First-principles data

| crystal | functional | remark | work of separation relative to the crystal's relaxed free surfaces [J m⁻²] | bulk work of separation W_sep for the same planes as the GB [J m⁻²] |
|---|---|---|---|---|
| the (10-16)[1-210] symmetric tilt grain boundary in hcp Hf | r²SCAN | not checked against measurements | 3.13 | 4.10 |